DFT (PBEsol) run on Ta2SnMnO8 in C2/m, (100) plane strained biaxially by +1.6% finished: lattice constant a = 8.666 Å, b = 6.031 Å, cell parameter along the c axis = 6.718 Å, crystallographic density Dx = 6.285 g/cm3, mean NN distance = 1.878 Å, minimum distance from Sn to its nearest neighbors = 2.027 Å [measured: unstrained Ta2SnMnO8 (wodginite, C2/c): density 7.69 g/cm³ (single crystal, natural mineral)]
DFT (PBEsol) run on WMo2S4TeSe, sheet finished: lattice constant a = 3.226 Å, b = 16.62 Å, mean NN distance = 2.435 Å, z_max − z_min of the atomic positions = 3.700 Å
DFT (PBE) run on TiSi2O6 in C2, at a pressure of 2.5 GPa finished: lattice constant a = 9.215 Å, b = 4.857 Å, cell parameter along the c axis = 5.585 Å, crystallographic density Dx = 2.658 g/cm3, mean NN distance = 1.649 Å, minimum distance from O to its nearest neighbors = 1.626 Å
DFT (PBEsol) run on W2TeO9 in Cmmm, -3.6% uniaxial strain parallel to [001] finished: lattice constant a = 7.411 Å, b = 12.71 Å, cell parameter along the c axis = 3.667 Å, crystallographic density Dx = 6.145 g/cm3, mean NN distance = 1.871 Å, minimum distance from O to its nearest neighbors = 1.834 Å
DFT (PBEsol) run on Ti3HfC2N2 in Pmm2, +3% uniaxial strain parallel to [010] finished: lattice constant a = 3.059 Å, b = 4.447 Å, cell parameter along the c axis = 6.126 Å, crystallographic density Dx = 7.454 g/cm3, mean NN distance = 2.142 Å, minimum distance from C to its nearest neighbors = 2.113 Å
DFT (r2SCAN) run on Ta2CN in P3m1, (0001) plane strained biaxially by -2% finished: lattice constant a = 3.186 Å, cell parameter along the c axis = 5.992 Å, crystallographic density Dx = 12.23 g/cm3, mean NN distance = 2.034 Å, minimum distance from C to its nearest neighbors = 2.040 Å, d_max from C to its first coordination shell = 2.061 Å
PBE+D3(BJ) run on KLiH2O2 in C2 finished: lattice constant a = 6.937 Å, b = 6.870 Å, crystallographic density Dx = 1.752 g/cm3, mean NN distance = 1.383 Å, lattice angle β of the conventional cell = 101.4 deg
DFT (PBEsol) run on Mg3Cd3Sb4 in P-42m, at 3 GPa finished: lattice constant a = 6.548 Å, cell parameter along the c axis = 6.381 Å, crystallographic density Dx = 5.444 g/cm3, mean NN distance = 2.800 Å, minimum distance from Sb to its nearest neighbors = 2.783 Å, d_max from Sb to its first coordination shell = 2.841 Å
PBE+D3(BJ) run on VTaSe4 in P-6m2, +0.8% biaxial strain in the (0001) plane finished: lattice constant a = 3.402 Å, cell parameter along the c axis = 12.03 Å, crystallographic density Dx = 7.542 g/cm3, mean NN distance = 2.548 Å, minimum distance from Se to its nearest neighbors = 2.506 Å, d_max from Se to its first coordination shell = 2.589 Å
PBE+D3(BJ) run on 1T-platinum(IV) selenide, (0001) plane strained biaxially by -2% finished: lattice constant a = 3.696 Å, cell parameter along the c axis = 4.961 Å, crystallographic density Dx = 9.987 g/cm3, mean NN distance = 2.511 Å, minimum distance from Pt to its nearest neighbors = 2.511 Å, d_max from Pt to its first coordination shell = 2.511 Å [measured: unstrained PtSe2 (CdI2 type, P-3m1): a = 3.732, c = 5.072 Å; unstrained PtSe2 (P-3m1): density 9.53 g/cm³]
DFT (PBEsol) run on Cs2SiBrI5 in I4mm finished: lattice constant a = 7.946 Å, cell parameter along the c axis = 11.21 Å, crystallographic density Dx = 4.732 g/cm3, mean NN distance = 2.898 Å
DFT (r2SCAN) run on AlInYN3 in Imm2, at a pressure of 8 GPa finished: lattice constant a = 3.153 Å, b = 4.618 Å, cell parameter along the c axis = 9.492 Å, crystallographic density Dx = 6.554 g/cm3, mean NN distance = 2.154 Å, minimum distance from N to its nearest neighbors = 2.083 Å
DFT (PBE) run on CuAgAs2S2 in Pmn21, (001) plane strained biaxially by +1% finished: lattice constant a = 3.925 Å, b = 12.00 Å, cell parameter along the c axis = 5.624 Å, crystallographic density Dx = 4.832 g/cm3, mean NN distance = 2.331 Å, minimum distance from S to its nearest neighbors = 2.254 Å
PBE+U run on MnCsBO3 in P213 finished: lattice constant a = 7.375 Å
DFT (PBEsol) run on CaCu5-type Co5Gd (remark: not the ground state) finished: lattice constant a = 4.838 Å, cell parameter along the c axis = 3.905 Å, crystallographic density Dx = 9.480 g/cm3, mean NN distance = 2.466 Å [measured: a = 4.97, c = 3.97 Å (hexagonal), density 8.828 g/cm³ (CaCu5 type, X-ray density)]
DFT (PBEsol) run on wurtzite lithium bromide finished: lattice constant a = 4.138 Å, cell parameter along the c axis = 6.609 Å, crystallographic density Dx = 2.943 g/cm3, mean NN distance = 2.514 Å, minimum distance from Li to its nearest neighbors = 2.514 Å, d_max from Li to its first coordination shell = 2.521 Å [measured: LiBr (Fm-3m): density 3.47 g/cm³ (single crystal, 298 K)]